Computed values

When RhAsSe [P213] is calculated with r²SCAN, the largest shear thickness coupling k2 is 0.2 %, the largest clamped film e31f is 0.20 C/m² and the largest harvesting figure is 0.2 GPa.
We ran r²SCAN+U+rVV10 on monoclinic CrI2 [C2/m, No. 12] and found that its energy above hull is 0.0 meV/atom, its density is 5.02 g/cm³ and its formation energy with spin-orbit coupling is -0.553 eV/atom. When it is measured, the density is 5.196 g/cm³ (monoclinic) and the formation enthalpy is -158.2 kJ/mol (monoclinic, 298 K).
We ran r²SCAN on monoclinic Ga3SiCN3 [Pm, No. 6] and found that its mean on site force constant (Ga) is 295 N/m, its mean on site force constant (Si) is 457 N/m, its mean on site force constant (C) is 367 N/m and its mean on site force constant (N) is 328 N/m.
When HgCd2Te2Se [Cmc21] is calculated with r²SCAN+rVV10 and r²SCAN, the mean electronic permittivity is 8.49.
We ran r²SCAN+rVV10 on trigonal CaMn8S16 [P-3m1, No. 164] (absolute temperature 600 K) and found that its median speed (heat carriers along the best direction) is 2.5 km/s and its median lifetime (heat carriers along the best direction) is 4.3 ps.
When monoclinic Ga2Te5 [Cc, No. 9] is calculated with r²SCAN and r²SCAN+rVV10 (remark: signs depend on the cell's orientation), the ions' part of the Pockels coefficient (r33) is -1.60 pm/V, the ions' part of the Pockels coefficient (r13) is -0.22 pm/V, the ions' part of the Pockels coefficient (r51) is 2.08 pm/V, the ions' part of the Pockels coefficient (r11) is 1.25 pm/V, the ions' part of the Pockels coefficient (r31) is 0.52 pm/V and the ions' part of the Pockels coefficient (r42) is -0.51 pm/V.
We ran r²SCAN on orthorhombic SrDy2O4 [Pnma, No. 62] (absolute temperature 600 K) and found that its frequency below which heat is carried in 100 nm grains (50%) is 70 cm-1 and its frequency below which heat is carried in 100 nm grains (90%) is 162 cm-1.
When cubic Cs2Pb2O3 [I2_13, No. 199] (absolute temperature 300 K) is calculated with r²SCAN+rVV10, the cubic forces at classical thermal displacements percent of harmonic is 24, the four phonon percent of heat carrying phonons scattering is 13 and the tunnelling percent of conductivity is 17.